Computed values

When CdNiO2 in Pmmm is calculated with PBE, the maximum local spin moment is 1.423 Bohr magnetons.
We ran optB88-vdW on ordered In0.5Ga0.5S0.5Se0.5 in P3m1 and found that its calculated smallest direct gap is 0.681 eV.
When V6As5P in P-62m (at 1.5 GPa) is calculated with PBEsol, the calculated band gap is 0.0 eV.
We ran PET-MAD-S 1.6 (machine-learned potential) on MgSrSe2 in R-3m (-1.5% biaxial strain in the (0001) plane) and found that its average volume per atom is 25 Å^3/atom.
We ran PBEsol on ordered Ta0.25Nb0.75Co3 in Pmm2 (-1.2% uniaxial strain along [010]) and found that its distance from tantalum to the furthest atom in its first coordination sphere is 2.575 Å and its average Poisson strain is 0.337 %.
When Co3O4 in Fd-3m (at 1.5 GPa) is calculated with PBE, the net magnetic moment μ is 0.0 μB/atom.
We ran SevenNet-l3i5+D3(BJ) (machine-learned potential) on HfSSe in P3m1 (+6.75% shear strain between [1-100] and [0001]) (remark: without LO-TO splitting) and found that its ω_max(Γ) is 317 cm⁻¹.
When KBi2 in Fd-3m (+3.6% biaxial strain in the (001) plane, other dimensions held) is calculated with PBE+D3(BJ) (remark: doubtful), the density of states within about 0.2 eV of the Fermi energy is 0.622 states/eV per atom.
When BNO4 in P3121 is calculated with r2SCAN, the average volume per atom is 8 Å^3/atom.
When Co3Fe3S8 in R-3m is calculated with PBE, the calculated band gap is 0.0 eV.
We ran PET-OMat-S (machine-learned potential) on AlGaNSb in P3m1 and found that its average volume per atom is 18 Å^3/atom.
When TeSe5 in C2 (+1.2% biaxial strain in the (001) plane) is calculated with PBE+D3(BJ), the lattice parameter a is 14.31 Å, the lattice parameter b is 8.277 Å, the lattice parameter c is 5.241 Å, the theoretical density is 5.589 g/cm3, the nearest-neighbor distance averaged over all atoms is 2.483 Å and the shortest Te–X distance (X in the first shell) is 2.615 Å.